r2SCAN predicts that hexagonal CuHo₃GeS₇ (space group P6₃, no. 173) has a m* of holes parallel to the (001) plane of 0.90 m_e and an effective mass of holes in the c direction of 3.1 m_e.
Measurements on AlTiCo2 (Fm-3m) find a saturation moment per atom of 0.177 μB (at 4.2 or 5 K). r2SCAN predicts that Heusler AlTiCo₂ (space group Fm3̄m, no. 225) has a magnetic moment of 0.00 Bohr magnetons per atom.
r2SCAN gives orthorhombic Rh₅Sc₆Si (space group Cmmm, no. 65) a product of resistivity and electron mean free path along the least favourable axis of 19.8 ×10⁻¹⁶ Ω m².
r2SCAN predicts that monoclinic Sc₆C₂O (space group C2/m, no. 12) has a C-site V_zz of 0.67 ×10²¹ V/m², a C quadrupolar asymmetry parameter η_Q of 0.43, an O-site V_zz of -1.28 ×10²¹ V/m², an O quadrupolar asymmetry parameter η_Q of 0.15, a magnitude of e²qQ/h at the O site of 0.795 MHz and a highest O NQR frequency of 0.237 MHz.
r2SCAN gives Na3ScAl2Se6 (space group C2/m) a ⟨q_Bader⟩(Na) of 0.85 e, a ⟨q_Bader⟩(Sc) of 1.83 e, a ⟨q_Bader⟩(Al) of 2.23 e and a ⟨q_Bader⟩(Se) of -1.47 e.
r2SCAN gives orthorhombic Pd₂Ti (space group Immm, no. 71) a shear modulus of 55.2 GPa, a Young modulus of 150 GPa, a Poisson's ratio ν of 0.36, a D_calc of 9.51 g/cc, a bulk modulus of 176 GPa and a universal anisotropy of 2.0.
r2SCAN shifted to the HSE06 gap + SOC gives monoclinic C₈H₂₀Br₄N₂Pb (space group P2₁/c, no. 14) a calculated blueshift of the absorption onset from the bandgap of 0.00 eV, an absorption threshold for vertical transitions at α = 10 μm⁻¹ of 3.53 eV, an α_direct at λ = 589 nm of 0.00 per μm and a maximum theoretical PV efficiency for a 0.5-micrometer-thick absorber (direct absorption only) of 15.2 %.
r2SCAN+U gives monoclinic UCrCsO₆ (space group P2₁/c, no. 14) a magnetic moment of 0.00 Bohr magnetons per atom.
r2SCAN+rVV10 predicts that Y4BiPTe2 (space group P2/m) has a shear modulus of 42.2 GPa, a Young modulus of 105 GPa, a Poisson's ratio ν of 0.25, a D_calc of 6.31 g/cc, a bulk modulus of 69.3 GPa and a universal anisotropy of 1.0.
r2SCAN+rVV10 shifted to the HSE06 gap gives C21H40N8O11 (space group P1) a refractive index extrapolated to infinite wavelength of 1.60, a high-frequency relative permittivity of 2.56, a 589 nm refractive index of 1.62, a long-wavelength birefringence of 0.062, a refractive-index anisotropy at 589 nm of 0.067 and an Abbe's number of 53.
r2SCAN+rVV10 gives trigonal Pd₂LaBaSb₂ (space group P3̄m1, no. 164) a volume-normalized absorption cross section of a small nanosphere in water (400–700 nm) of 19 μm²/μm³ and a volume-normalized absorption cross section of a small nanosphere in water (700–1350 nm) of 6.8 μm²/μm³.
r2SCAN predicts that tetragonal InPd₂Ti₂ (space group P4/mbm, no. 127) has an imaginary dielectric function ε_2 (interband only) at 3 eV of 10 and an imaginary dielectric function ε_2 (interband only) at 5 eV of 11.
r2SCAN predicts that cubic RuYb (space group Pm3̄m, no. 221) has a partial DOS of Yb 5d states at E_F per eV and Yb atom of 0.40, a partial DOS of Yb 4f states at E_F per eV and Yb atom of 1.53 and a partial DOS of Ru 4d states at E_F per eV and Ru atom of 0.94.
r2SCAN predicts that Ba2Ca2Mg15 (space group R-3m) has an incompressibility of 29 GPa.
r2SCAN predicts that Ag2Al3 (space group R-3m) has a formation energy of -0.02 eV per atom.
r2SCAN+rVV10 gives monoclinic BiY₄As₂Se (space group P2/m, no. 10) a formation energy of -1.73 eV per atom.
r2SCAN+rVV10 predicts that monoclinic Rh₂Ba₂Sb (space group C2/c, no. 15) has a Sb-site V_zz of -1.97 ×10²¹ V/m², a Sb quadrupolar asymmetry parameter η_Q of 0.60, a magnitude of e²qQ/h at the Sb site of 25.9 MHz and a highest Sb NQR frequency of 7.32 MHz.
r2SCAN+rVV10 gives K4Np3VTe8 (space group R-3m) a density of states at the Fermi level with spin-orbit coupling of 0.33 per eV per atom.
r2SCAN+U+rVV10 gives monoclinic Mn₃K₂I₈ (space group C2/m, no. 12) a maximum spin moment within an atomic sphere of 4.62 Bohr magnetons.
r2SCAN+U shifted to the HSE06 gap gives orthorhombic MoInNa₂F₈ (space group Cmmm, no. 65) an absorption threshold for vertical transitions at α = 1 μm⁻¹ of 4.83 eV, a calculated blueshift of the absorption onset from the bandgap of 1.75 eV, an absorption threshold for vertical transitions at α = 10 μm⁻¹ of 7.19 eV, an α_direct at λ = 589 nm of 0.00 per μm and a maximum theoretical PV efficiency for a 0.5-micrometer-thick absorber (direct absorption only) of 0.1 %.
r2SCAN+rVV10 shifted to the HSE06 gap gives trigonal LiKTeCl₆ (space group P312, no. 149) a n_o(589 nm) of 2.07 and a n_c(589 nm) of 2.04.
r2SCAN gives monoclinic RbPHS₃ (space group C2/m, no. 12) a calculated bandgap energy of 2.62 eV.
r2SCAN+rVV10 predicts that monoclinic Tl₅At₂F₃ (space group C2/m, no. 12) has a NN Tl–F separation of 2.39 Å and a NN Tl–At separation of 3.53 Å.
r2SCAN predicts that monoclinic Ga₃Zn₃Ag₂ (space group C2/m, no. 12) has a L* (CIELAB colour) of 90, an a* value of -1, a CIE 1976 b* coordinate of -3 and a chroma C* of 3.